Calculated properties

FeSbSe in P21/c by derived from a search for surface states (r2SCAN) (remark: may differ on a face or cut of like energy) => bulk bandgap retention at the surface with a semilocal functional 31 %
PtSnS in #198 by derived from a search for surface states (r2SCAN) => bulk bandgap retention at the surface with a semilocal functional 76 %
InAsSe in Pnma by derived from a search for surface states (r2SCAN+rVV10) => bulk bandgap retention at the surface with a semilocal functional 100 %
pyrochlore scandium pyrogermanate by derived from a search for surface states (r2SCAN) => bulk bandgap retention at the surface with a semilocal functional 69 %
ordered Cd0.5Zn0.5Te in #122 by derived from a search for surface states (r2SCAN+rVV10) (remark: may differ on a face or cut of like energy) => bulk bandgap retention at the surface with a semilocal functional 100 %
IrSbS in #29 by derived from a search for surface states (r2SCAN) => bulk bandgap retention at the surface with a semilocal functional 66 %
CBTS in #152 by derived from a search for surface states (r2SCAN+rVV10) (remark: may differ on a face or cut of like energy) => bulk bandgap retention at the surface with a semilocal functional 99 %
Ti3SnO8 in #71 by derived from a search for surface states (r2SCAN) (remark: may differ on a face or cut of like energy) => bulk bandgap retention at the surface with a semilocal functional 84 %
PbHfS3 in #62 by derived from a search for surface states (r2SCAN+rVV10) => bulk bandgap retention at the surface with a semilocal functional 100 %
ordered GaAs0.25P0.75 in #215 by derived from a search for surface states (r2SCAN) => bulk bandgap retention at the surface with a semilocal functional 79 %
defect chalcopyrite cadmium gallium selenide by derived from a search for surface states (r2SCAN+rVV10) (remark: may differ on a face or cut of like energy) => bulk bandgap retention at the surface with a semilocal functional 66 %
zinc-blende gallium arsenide by derived from a search for surface states (r2SCAN) => bulk bandgap retention at the surface with a semilocal functional 100 %
Pb6SnO8 in F-43m by derived from a search for surface states (r2SCAN) => bulk bandgap retention at the surface with a semilocal functional 90 %
Ag2Al2Te3Se in C2 by derived from a search for surface states (r2SCAN+rVV10) (remark: may differ on a face or cut of like energy) => bulk bandgap retention at the surface with a semilocal functional 100 %
rhombohedral BiAlO3 in #161 by derived from a search for surface states (r2SCAN) (remark: a learned potential puts a cut that couldn't be used 0.26 J/m² lower) => bulk bandgap retention at the surface with a semilocal functional 90 %
Ag2MgSiS4 in #7 by derived from a search for surface states (r2SCAN+rVV10) (remark: may differ on a face or cut of like energy) => bulk bandgap retention at the surface with a semilocal functional 91 %